Calculated properties

We ran r²SCAN+U on Ba3FeIr2O9 (P6_3/mmc) and found that its magnetic moment is 0.53 μB per atom.

We ran DFT (r2SCAN) on Co2Rh3 (Immm) and found that its magnetic moment is 0.00 μB per atom.

When LaCo2Zn9 (I4_1/amd) is calculated with DFT (r2SCAN), the magnetic moment is 0.00 μB per atom.

When Ba3GaAs (C2/m) is calculated with r²SCAN+rVV10, the magnetic moment is 0.00 μB per atom.

We ran r²SCAN+U on MnTaO4 (P2/c) and found that its magnetic moment is 0.00 μB per atom.

When Tl2CaMnI6 (R3) is calculated with r²SCAN+U+rVV10, the magnetic moment is 0.00 μB per atom.

We ran r²SCAN+rVV10 on La5Si2P2 (Cmce) and found that its magnetic moment is 0.07 μB per atom.

When La8IrAs3Te4 (R-3m) is calculated with r²SCAN+rVV10, the magnetic moment is 0.14 μB per atom.